DFT results

- SmMn2Sn2 (I4/mmm), on the lattice of SmMn2Ge2: GGA-PBEsol avg. NN distance r_NN 2.554 angstrom, mean bond length between the Sn site and its 5 nearest neighbours 2.459 angstrom